At the GGA-PBE level, trigonal Ag5HgSbO6 (P-31c) ((11-20)-plane biaxial strain: -2.4%) shows a lattice strain perpendicular to the (11-20) planes of 3.293 %.